First-principles data

## AuSn2 (Pbca)
r2SCAN results
bulk modulus B0: 67 GPa

## Zn2SnGeN4 (Pmn2_1), (010) face
the study of adsorption in HSE06+D4 (starting from r²SCAN's structures) results
ΔE_ads(CO) at the HSE06-D4 level: -0.48 eV